First-principles data

In3GaAs3Bi [Amm2] by DFT-PBEsol => wavenumber of the lowest-lying optical phonon at the Brillouin zone centre (negative if imaginary) 19.13 cm⁻¹
Nb2 O6 Ti1 [P-3m1] by SevenNet-0 (machine-learned potential) => wavenumber of the lowest-lying optical phonon at the Brillouin zone centre (negative if imaginary) 107.7 cm⁻¹
β-gallium nitride, +2.4% biaxial strain in the (110) plane by GFN1-xTB (tight binding) => wavenumber of the lowest-lying optical phonon at the Brillouin zone centre (negative if imaginary) 378.2 cm⁻¹
C1 Ni2 S1 W2 [Pmn2<sub>1</sub>] by SevenNet-0 (machine-learned potential) => wavenumber of the lowest-lying optical phonon at the Brillouin zone centre (negative if imaginary) -59.71 cm⁻¹
O6 Sn1 Sr2 Zr1 [C2/m] by DFT (LDA) => wavenumber of the lowest-lying optical phonon at the Brillouin zone centre (negative if imaginary) 70.72 cm⁻¹
ordered InP<sub>0.5</sub>As<sub>0.5</sub> [P-4m2] by MACE-MPA-0+D3(BJ) (machine-learned potential) => wavenumber of the lowest-lying optical phonon at the Brillouin zone centre (negative if imaginary) 61.74 cm⁻¹
ordered CdSe<sub>0.5</sub>Te<sub>0.5</sub> [P-4m2] by bond-order (force field) => wavenumber of the lowest-lying optical phonon at the Brillouin zone centre (negative if imaginary) 80.02 cm⁻¹
ordered GaP<sub>0.75</sub>Sb<sub>0.25</sub> [R3m] by DFT-PBEsol => wavenumber of the lowest-lying optical phonon at the Brillouin zone centre (negative if imaginary) 43.25 cm⁻¹
Cu2InAlSe4 [P-3m1] by SevenNet-l3i5 (machine-learned potential) => wavenumber of the lowest-lying optical phonon at the Brillouin zone centre (negative if imaginary) 13.89 cm⁻¹
orthorhombic tridymite (silica) [C222<sub>1</sub>], -0.8% uniaxial strain along [100] by DFT-PBE => wavenumber of the lowest-lying optical phonon at the Brillouin zone centre (negative if imaginary) 40.57 cm⁻¹
ordered In<sub>0.5</sub>Ga<sub>0.5</sub>P<sub>0.5</sub>As<sub>0.5</sub> [R3m], +0.75% uniaxial strain along [0001] by PET-OMat-S (machine-learned potential) => wavenumber of the lowest-lying optical phonon at the Brillouin zone centre (negative if imaginary) 54.98 cm⁻¹
ordered AgTa<sub>0.5</sub>Nb<sub>0.5</sub>O<sub>3</sub> [P4/m] by MACE-MPA-0 (machine-learned potential) => wavenumber of the lowest-lying optical phonon at the Brillouin zone centre (negative if imaginary) -159.5 cm⁻¹